First-principles data

According to r2SCAN meta-GGA, orthorhombic tungsten rhodium boride (WRhB) [Cmcm, #63] has a 5d orbital population per W atom (occupied states) of 4.8, a mean energy of the filled tungsten 5d states measured from the Fermi level of -3.82 eV, a 4d orbital population per Rh atom (occupied states) of 8.2, a mean energy of the filled rhodium 4d states measured from the Fermi level of -3.14 eV, a 2p orbital population per B atom (occupied states) of 2.6 and a mean energy of the filled boron 2p states measured from the Fermi level of -5.91 eV.
At the r2SCAN meta-GGA level, tetragonal U-Ru-Ga compound U2RuGa8 [P4/mmm, #123] shows a 4s orbital population per Ga atom (occupied states) of 1.0, a mean energy of the filled gallium 4s states measured from the Fermi level of -6.14 eV, a 4p orbital population per Ga atom (occupied states) of 1.8 and a mean energy of the filled gallium 4p states measured from the Fermi level of -3.08 eV.
According to r²SCAN+rVV10, monoclinic La3CsCCl6 [C2/m, #12] has a 2p orbital population per C atom (occupied states) of 3.0, a centroid of the occupied C 2p PDOS (E_VBM = 0) of -3.93 eV, a 3p orbital population per Cl atom (occupied states) of 5.4 and a centroid of the occupied Cl 3p PDOS (E_VBM = 0) of -5.84 eV.
According to r2SCAN meta-GGA, orthorhombic K-Cd-Pb-Sn compound K4Cd2PbSn [Amm2, #38] has a 6p orbital population per Pb atom (occupied states) of 3.9, a centroid of the occupied Pb 6p PDOS (E_VBM = 0) of -1.10 eV, a 5s orbital population per Sn atom (occupied states) of 1.7, a centroid of the occupied Sn 5s PDOS (E_VBM = 0) of -6.47 eV, a 5p orbital population per Sn atom (occupied states) of 3.9 and a centroid of the occupied Sn 5p PDOS (E_VBM = 0) of -1.14 eV.
At the r2SCAN meta-GGA level, Rh2HfIn [P4/mmm] shows a 4d orbital population per Rh atom (occupied states) of 8.4, a mean energy of the filled rhodium 4d states measured from the Fermi level of -3.07 eV, a 5d orbital population per Hf atom (occupied states) of 2.8, a mean energy of the filled hafnium 5d states measured from the Fermi level of -3.43 eV, a 5s orbital population per In atom (occupied states) of 1.0 and a mean energy of the filled indium 5s states measured from the Fermi level of -7.02 eV.
At the r2SCAN meta-GGA level, monoclinic Ag2K2TeO6 [C2/m, #12] shows a 5p orbital population per Te atom (occupied states) of 1.2, a centroid of the occupied Te 5p PDOS (E_VBM = 0) of -5.68 eV, a 2p orbital population per O atom (occupied states) of 5.0 and a centroid of the occupied O 2p PDOS (E_VBM = 0) of -2.92 eV.
According to r²SCAN+rVV10, orthorhombic C12H8Br2N4Ni [Fdd2, #43] has a 1s orbital population per H atom (occupied states) of 0.7, a centroid of the occupied H 1s PDOS (E_VBM = 0) of -6.67 eV, a 4p orbital population per Br atom (occupied states) of 5.6 and a centroid of the occupied Br 4p PDOS (E_VBM = 0) of -1.86 eV.
According to r2SCAN meta-GGA, tetragonal lithium calcium niobium fluoride (Li2CaNbF8) [I-4, #82] has a 4d orbital population per Nb atom (occupied states) of 2.5, a centroid of the occupied Nb 4d PDOS (E_VBM = 0) of -5.37 eV, a 2p orbital population per F atom (occupied states) of 5.7 and a centroid of the occupied F 2p PDOS (E_VBM = 0) of -6.12 eV.
According to r2SCAN meta-GGA, Dy4GaSbS9 [Aea2] has a 5p orbital population per Sb atom (occupied states) of 2.4, a 3p orbital population per S atom (occupied states) of 4.7 and a centroid of the occupied S 3p PDOS (E_VBM = 0) of -2.05 eV.
According to r2SCAN meta-GGA, trigonal cesium actinium tantalum oxide (Cs3AcTa2O8) [P-3m1, #164] has a 5d orbital population per Ta atom (occupied states) of 2.6, a centroid of the occupied Ta 5d PDOS (E_VBM = 0) of -2.31 eV, a 2p orbital population per O atom (occupied states) of 4.9 and a centroid of the occupied O 2p PDOS (E_VBM = 0) of -1.32 eV.
According to r²SCAN+U+rVV10, monoclinic potassium mercury cobalt chloride (KHgCoCl5) [C2/c, #15] has a 3p orbital population per Cl atom (occupied states) of 5.6 and a centroid of the occupied Cl 3p PDOS (E_VBM = 0) of -1.88 eV.
At the r2SCAN meta-GGA level, rhombohedral yttrium hafnium nitride (Y5Hf3N8) [R-3m, #166] shows a 4d orbital population per Y atom (occupied states) of 1.6, a mean energy of the filled yttrium 4d states measured from the Fermi level of -3.95 eV, a 5d orbital population per Hf atom (occupied states) of 2.1, a mean energy of the filled hafnium 5d states measured from the Fermi level of -4.40 eV, a 2p orbital population per N atom (occupied states) of 4.2 and a mean energy of the filled nitrogen 2p states measured from the Fermi level of -4.35 eV.
According to r2SCAN meta-GGA, tetragonal calcium palladium silicide (Ca5Pd2Si) [I4/mcm, #140] has a 4d orbital population per Pd atom (occupied states) of 9.7, a mean energy of the filled palladium 4d states measured from the Fermi level of -3.07 eV, a 3p orbital population per Si atom (occupied states) of 4.2 and a mean energy of the filled silicon 3p states measured from the Fermi level of -1.64 eV.
At the r2SCAN meta-GGA level, Hf2NbFe5B2 [P4/mbm] shows a 2p orbital population per B atom (occupied states) of 2.7 and a mean energy of the filled boron 2p states measured from the Fermi level of -3.97 eV.
According to r²SCAN+rVV10, triclinic C9H16CuN2O7 [P-1, #2] has a 2p orbital population per N atom (occupied states) of 3.8, a centroid of the occupied N 2p PDOS (E_VBM = 0) of -5.42 eV, a 1s orbital population per H atom (occupied states) of 0.5, a centroid of the occupied H 1s PDOS (E_VBM = 0) of -6.39 eV, a 3d orbital population per Cu atom (occupied states) of 9.3 and a centroid of the occupied Cu 3d PDOS (E_VBM = 0) of -1.96 eV.
According to r2SCAN meta-GGA, LaIrGa2Al4 [P4/mmm] has a 5d orbital population per La atom (occupied states) of 2.2, a mean energy of the filled lanthanum 5d states measured from the Fermi level of -2.48 eV, a 4f orbital population per La atom (occupied states) of 0.2, a mean energy of the filled lanthanum 4f states measured from the Fermi level of -1.43 eV, a 5d orbital population per Ir atom (occupied states) of 8.3 and a mean energy of the filled iridium 5d states measured from the Fermi level of -3.29 eV.